BOs3U [Pm-3m, #221], (110)-oriented surface / DFT (PBEsol) / surface energy per unit area 2.44 J m⁻²
tritin tetroxide [P2_1/c, #14] / r2SCAN+rVV10 / V/N 16.1 A^3/atom
AgAuCuNaS2 [P2_1/c, #14] / r2SCAN meta-GGA / V/N 19.7 A^3/atom
NiO5Pd2 [C2/m, #12] / r2SCAN+U / largest local moment 1.68 Bohr magnetons / μ_0M 0.00 T / energy advantage of parallel spin alignment over the best alternative arrangement -20 meV per magnetic atom
AlInSn [P3, #143] / r2SCAN meta-GGA / ρ_calc 5.38 g cm⁻³ / E_coh per atom 3.05 eV per atom / D(E_F) 0.29 per eV per atom
WSi2O7 [P21] / r2SCAN+rVV10 / ρ_calc 4.64 g cm⁻³ / formation energy ΔE_cp relative to the most competing phases 29 meV atom⁻¹ / E_coh per atom 6.53 eV per atom
GaCl2F [C2/m] / r2SCAN+rVV10 / net spin moment 0.00 μ_B/atom
Ba2La2NbAs5 [I4/mmm] / r2SCAN meta-GGA / heat of formation -1.08 eV per atom
TiW [Fd-3m, #227], (110)-oriented surface / r2SCAN+rVV10 / E_vac − E_F 4.64 eV
Co8Sn [R-3, #148] / r2SCAN meta-GGA / heat of formation 0.10 eV per atom
Cl2F4K2Re [P2_1/m, #11] / r2SCAN meta-GGA / heat of formation -2.34 eV per atom
AlW3N5 [Pmn21] / r2SCAN meta-GGA / net spin moment 0.00 μ_B/atom
Co3AuO6 [P-1] / r2SCAN+U / ρ_calc 7.34 g cm⁻³ / formation energy ΔE_cp relative to the most competing phases 164 meV atom⁻¹
NpPd2Sb [P6_3/mmc, #194] / r2SCAN+rVV10 (remark: the magnetic order is undecided) / largest local moment 3.71 Bohr magnetons / μ_0M 0.56 T / abs((N_↑ − N_↓)/(N_↑ + N_↓)) at E_F 37 %
Cs4S5W [P2_1, #4], start: HSE06 / G0W0 from HSE06 / minimum direct G0W0 band gap (HSE06 starting point) 2.52 eV / smallest vertical gap relative to the band gap E_g, both from HSE06-based G₀W₀ 0.03 eV
MgCr3Te6 [P-31m] / r2SCAN meta-GGA / theoretical bandgap energy 0.00 eV
Ir2P [Fm-3m] / r2SCAN meta-GGA / resistivity ρ at 300 K 3.9 micro-ohm cm
Cu2F6Sr [P2_1/c, #14] / r2SCAN+rVV10 / largest local moment 0.76 Bohr magnetons / μ_0M 0.10 T / energy advantage of parallel spin alignment over the best alternative arrangement -17 meV per magnetic atom
Fe4Si2Zr [Pnnm, #58], (010)-oriented surface / r2SCAN meta-GGA / surface energy per unit area 2.31 J m⁻²
Mn2Ni3Si3 [Cmcm, #63], nonmagnetic calculation / r2SCAN meta-GGA / ρ_calc 7.07 g cm⁻³ / E_coh per atom 4.57 eV per atom / D(E_F) 0.682 per eV per atom
Hg4O4Si [I4_1/a, #88] / r2SCAN+rVV10 / V/N 17.0 A^3/atom
HgGeSb2 [I-42d], (101) surface / r2SCAN+rVV10 / surface energy per unit area 0.51 J m⁻²
CuFeInO4 [P2/m] / r2SCAN+U / largest local moment 3.82 Bohr magnetons / μ_0M 0.00 T / energy advantage of parallel spin alignment over the best alternative arrangement -63 meV per magnetic atom
As2HgZn [P4_2/m, #84] / r2SCAN meta-GGA / compression modulus 47 GPa